formula, space group, system, functional, result
ReB2-type tungsten diboride, -, -, r2SCAN+rVV10, electronic DOS in a window of about ±0.4 eV centered on the Fermi energy 0.126 states/eV per atom
Ti4TaV3C4, R3m, "substitutional magnesium impurity at the titanium site (Mg_Ti) (site 2 of 2), site fraction 1/8", OFR2, electronic DOS in a window of about ±0.4 eV centered on the Fermi energy 0.728 states/eV per atom
Zr4TaN4, I4/m, "neutral tantalum vacancy (V_Ta), supercell size: 36 atoms", r2SCAN+SOC, electronic DOS in a window of about ±0.4 eV centered on the Fermi energy 0.304 states/eV per atom
Hf2Ti3MoSi4, Pm, -, DFT-PBEsol, "electronic DOS in a window of about ±0.4 eV centered on the Fermi energy 0.508 states/eV per atom; E_mix (ref. Hf5MoSi4 and Ti5MoSi4, both P4/m) 33.28 meV atom⁻¹"
Al2C, P-3m1, "substitutional lead impurity at the aluminum site (Pb_Al), site fraction 1/18", vdW-DF3-opt2, electronic DOS in a window of about ±0.4 eV centered on the Fermi energy 0.146 states/eV per atom
Mo2GaC MAX phase, P63/mmc, "substitutional zinc impurity at the gallium site (Zn_Ga), site fraction 1/8", DFT-HSE06, electronic DOS in a window of about ±0.4 eV centered on the Fermi energy 0.422 states/eV per atom
CoSi4, I4/mmm, "substitutional zinc impurity at the cobalt site (Zn_Co), site fraction 1/5", N12, electronic DOS in a window of about ±0.4 eV centered on the Fermi energy 0.347 states/eV per atom
Zr5Ni3, P-4m2, -, DFT-r2SCAN, electronic DOS in a window of about ±0.4 eV centered on the Fermi energy 0.915 states/eV per atom